ordered In₀.₈Ga₀.₂Sb (R3m) was studied in PBE (remark: doubtful), where its electronic density of states near the Fermi level (within about 0.2 eV) equals 0.031 states/eV per atom.
Within PBEsol, a 2D sheet of lithium gallium ditelluride (on the lattice of InGaTe2) is found to have an electronic density of states near the Fermi level (within about 0.2 eV) of 0.806 states/eV per atom.
V2H (C2/m) was studied in PBE, where its electronic density of states near the Fermi level (within about 0.2 eV) equals 0.733 states/eV per atom and its ⟨vF⟩ equals 3.345 10⁵ m/s.
ordered Hf₀.₅Zr₀.₅VSi₂ (Pm) (on the lattice of HfZrTi2Si4) was studied in PBE, where its electronic density of states near the Fermi level (within about 0.2 eV) equals 0.681 states/eV per atom.
VTiSi₂ (Cmmm) was studied in LDA (VWN), where its electronic density of states near the Fermi level (within about 0.2 eV) equals 0.679 states/eV per atom and its ⟨vF⟩ equals 3.208 10⁵ m/s.
Zr₂CN (R3̄m) was studied in RPBE, where its electronic density of states near the Fermi level (within about 0.2 eV) equals 0.262 states/eV per atom and its ⟨vF⟩ equals 7.977 10⁵ m/s.
Within PBE, oP10-iron tetraboride is found to have an electronic density of states near the Fermi level (within about 0.2 eV) of 0.340 states/eV per atom.
monoclinic TiO (C2/m) was studied in PBEsol+U, where its electronic density of states near the Fermi level (within about 0.2 eV) equals 0.302 states/eV per atom.
ZrN (P63/mmc) (on the lattice of NbN) was studied in r2SCAN, where its electronic density of states near the Fermi level (within about 0.2 eV) equals 0.338 states/eV per atom and its ⟨vF⟩ equals 6.158 10⁵ m/s.
ZnIr (Pm3̄m) was studied in r2SCAN, where its electronic density of states near the Fermi level (within about 0.2 eV) equals 0.831 states/eV per atom, its ⟨vF⟩ equals 4.992 10⁵ m/s, its polycrystalline shear modulus in the Voigt-Reuss-Hill approximation equals 89.92 GPa, its E_VRH equals 238.0 GPa, its C11 equals 295.3 GPa and its C12 equals 188.9 GPa.
PdNi3Si4 (Pm) (+3% biaxial strain in the (001) plane) was studied in PBEsol, where its electronic density of states near the Fermi level (within about 0.2 eV) equals 0.259 states/eV per atom, its strain energy equals 18.95 meV atom⁻¹ and its half-trace of the in-plane stress tensor (compression negative) equals 7.453 GPa.
W2MoV3Si3 (I4mm) was studied in PBEsol, where its electronic density of states near the Fermi level (within about 0.2 eV) equals 0.695 states/eV per atom.
Within LDA, vanadium(II) selenide (Fm3̄m) (started as rocksalt) (remark: not the ground state) is found to have an electronic density of states near the Fermi level (within about 0.2 eV) of 1.607 states/eV per atom, a ⟨vF⟩ of 1.997 10⁵ m/s, a spin polarization around the Fermi energy of 83.11 % and a max. atomic spin moment ms of 2.631 μB.
Within PBEsol, Ti₂NbC₂N (I4mm) is found to have an electronic density of states near the Fermi level (within about 0.2 eV) of 0.349 states/eV per atom.
HfNb₂CN₂ (P3̄m1) was studied in r2SCAN, where its electronic density of states near the Fermi level (within about 0.2 eV) equals 0.345 states/eV per atom.
ordered W₀.₅Mo₀.₅ (Cmmm) (-1% biaxial strain in the (001) plane) was studied in LDA (remark: doubtful: the k-mesh, or the interpolation on it, may be too coarse), where its electronic density of states near the Fermi level (within about 0.2 eV) equals 0.570 states/eV per atom.
TaWB₂ (R3̄m) (on the lattice of TaWC2) was studied in PBE, where its electronic density of states near the Fermi level (within about 0.2 eV) equals 0.317 states/eV per atom and its ⟨vF⟩ equals 5.491 10⁵ m/s.
Within SCAN, ReMn₅Pt₂ (Amm2) (remark: doubtful) is found to have an electronic density of states near the Fermi level (within about 0.2 eV) of 0.453 states/eV per atom.
Fe₂RuPd (Pmmm) was studied in RPBE, where its electronic density of states near the Fermi level (within about 0.2 eV) equals 1.062 states/eV per atom, its ⟨vF⟩ equals 2.883 10⁵ m/s, its spin polarization around the Fermi energy equals -2.50 % and its max. atomic spin moment ms equals 2.393 μB.
Within PBEsol, Ir₂Co₃Al₅ (P6̄m2) is found to have an electronic density of states near the Fermi level (within about 0.2 eV) of 1.111 states/eV per atom, a spin polarization around the Fermi energy of -0.68 % and a max. atomic spin moment ms of 1.083 μB.
hexagonal close-packed elemental ruthenium (at 8 GPa) was studied in WC, where its electronic density of states near the Fermi level (within about 0.2 eV) equals 0.756 states/eV per atom and its ⟨vF⟩ equals 7.110 10⁵ m/s.
Within PBEsol, Hf5CN4 (I4/mmm) is found to have an electronic density of states near the Fermi level (within about 0.2 eV) of 0.286 states/eV per atom.
Within MS2, Si₄C₃Ge (Pmm2) (at 2 GPa) is found to have an electronic density of states near the Fermi level (within about 0.2 eV) of 0.109 states/eV per atom.
SmTiO₂S (P4/mmm) was studied in r2SCAN, where its electronic density of states near the Fermi level (within about 0.2 eV) equals 1.059 states/eV per atom, its spin polarization around the Fermi energy equals 86.59 % and its max. atomic spin moment ms equals 5.337 μB.